Simulation summary

LiMgPtSn (F-43m), neutral Li vacancy, 32-atom cell by RPBE → density of states within about 0.4 eV of the Fermi level 0.270 states/eV per atom
InW (Pm-3m) by DFT (LDA) → density of states within about 0.4 eV of the Fermi level 0.889 states/eV per atom, energy of mixing from W and In in the Im-3m structure 917.0 meV/atom
TiTaNb2N4 (P3m1), neutral Ti-site vacancy (VTi), +1.5% biaxial strain in the (0001) plane, 32-atom supercell by DFT (r2SCAN) (remark: doubtful: the average over energy may be far from the value at the Fermi level itself, and can even change the other way) → density of states within about 0.4 eV of the Fermi level 0.256 states/eV per atom
CoPdTe4 (P2/m), neutral Co-site vacancy (VCo), 24-atom simulation cell by DFT (LDA) → density of states within about 0.4 eV of the Fermi level 0.481 states/eV per atom
Fe3NiO4 (Pm-3m) by DFT-PBE → density of states within about 0.4 eV of the Fermi level 0.861 states/eV per atom, spin polarisation near the Fermi level -83.41 %, largest spin moment on one atom 3.683 μB, energy of mixing from FeO and NiO in the Fm-3m structure -3.750 meV/atom
Sn4Bi2Se7 (C2/m), Sb incorporated on the Sn sublattice (SbSn) (site 2 of 2), doped with 25% antimony by DFT (r2SCAN) (remark: doubtful) → density of states within about 0.4 eV of the Fermi level 0.233 states/eV per atom
Al2Cu (Cmcm), neutral Al vacancy (next to 8 Al and 4 Cu), 36-atom cell by DFT (r2SCAN) → density of states within about 0.4 eV of the Fermi level 0.321 states/eV per atom
Ti3TaSi8 (Cm) by DFT (r2SCAN) → density of states within about 0.4 eV of the Fermi level 0.303 states/eV per atom
In6PSb5 (P-3m1) by DFT-PBEsol → density of states within about 0.4 eV of the Fermi level 0.548 states/eV per atom
ReCoP (Pnma) by DFT-PBEsol → density of states within about 0.4 eV of the Fermi level 0.792 states/eV per atom
Si2CGe (P3m1), B incorporated on the C sublattice (BC) (site 2 of 2), 1 out of 8 by DFT (LDA) → density of states within about 0.4 eV of the Fermi level 0.110 states/eV per atom
linnaeite (Co3S4), Te incorporated on the S sublattice (TeS), doped with 12.5% tellurium by rSCAN → density of states within about 0.4 eV of the Fermi level 0.593 states/eV per atom
Hf5Zr3Si8 (C2) by DFT-PBE → density of states within about 0.4 eV of the Fermi level 0.323 states/eV per atom, energy of mixing from ZrSi and HfSi in the Cmcm structure 0.323 meV/atom
Ti4H5 (P-42m) by DFT (LDA) → density of states within about 0.4 eV of the Fermi level 0.568 states/eV per atom
Ni6AlSb (Pmm2) by DFT-PBEsol → density of states within about 0.4 eV of the Fermi level 0.771 states/eV per atom
HfTaC2 (R-3m) by DFT (r2SCAN) → density of states within about 0.4 eV of the Fermi level 0.255 states/eV per atom
Li2Fe2PAs (P4mm) by DFT-PBE → density of states within about 0.4 eV of the Fermi level 0.547 states/eV per atom, spin polarisation near the Fermi level -20.29 %, largest spin moment on one atom 0.228 μB
Ti3IrSi4 (Pm), Ag incorporated on the Ir sublattice (AgIr), 1 out of 4 by DFT (LDA) → density of states within about 0.4 eV of the Fermi level 0.553 states/eV per atom
NbO (Pm-3m), B substituting for O, 1 in 12 by DFT (r2SCAN) → density of states within about 0.4 eV of the Fermi level 0.288 states/eV per atom
A15 V3Ir (Pm-3n), Fe incorporated on the Ir sublattice (Fe_{Ir}), 1 out of 8 by DFT (LDA) → density of states within about 0.4 eV of the Fermi level 0.792 states/eV per atom
Sn2Si4C5Ge (Cm), B incorporated on the Si sublattice (BSi) (site 3 of 4), doped with 12.5% boron by SCAN → density of states within about 0.4 eV of the Fermi level 0.055 states/eV per atom
Mo2GaC MAX phase (P63/mmc) by DFT-PBE → density of states within about 0.4 eV of the Fermi level 0.595 states/eV per atom
Mn2Fe3Co3 (R-3m) by DFT (LDA) → density of states within about 0.4 eV of the Fermi level 1.111 states/eV per atom, spin polarisation near the Fermi level 15.39 %, largest spin moment on one atom 2.529 μB
AuNiO2 (P-4m2) by DFT (r2SCAN) → density of states within about 0.4 eV of the Fermi level 0.551 states/eV per atom